{"formula": "amorphous SiO2 with 4.1×10¹⁴ OH/cm²", "case": "reaction [C2H3O2]* + Mo(C6H6)2 → [C2H3O2]Mo(C6H6)* + C6H6 at a full inhibitor layer of acetic acid (bound by AcOH + OH* → C2H3O2* + H2O; 3.4 per nm²), 1.45 nm² cell", "xc": "HSE06-D3(BJ)//r2SCAN+rVV10", "remark": "not checked against measurements; a structure isn't fully relaxed; from a constrained structure, not a true saddle; one patch of a glass that a learned potential made; the slab has a lower form", "transition-state energy (relative to the separated reactants) [eV]": 1.48}
{"formula": "β-Si3N4(0001) with surface group densities of 6.0 nm⁻² (OH) and 6.0 nm⁻² (NH)", "case": "reaction O-H* + Hf(NMe2)4 → O-Hf(NMe2)3* + HNMe2 (Hf(NMe2)4 = tetrakis(dimethylamido)hafnium) at a full inhibitor layer of bis(dimethylamino)dimethylsilane (bound by SiMe2(NMe2)2 + H* → SiC4H12N* + C2H7N; 2.0 per nm²), 1.50 nm² cell", "xc": "optB88-vdW//r2SCAN+rVV10", "remark": "not checked against measurements; a higher saddle may lie on the way; from a constrained structure, not a true saddle; the slab has a lower form", "transition-state energy (relative to the separated reactants) [eV]": 1.58, "activation barrier (from the adsorbed state) [eV]": 2.37, "shift of the transition-state energy by the inhibitor (inhibited less uninhibited surface, each at its best site) [eV]": 2.71}